Calculated properties

We ran SCAN on BePbZnCdS4 (I-4) (remark: doubtful: it includes the strain energy of another functional's geometry) and found that its E_f is -0.80 eV per atom.
When KLi2P (Pmmn, No. 59) is calculated with r²SCAN, the E_f is -0.67 eV per atom.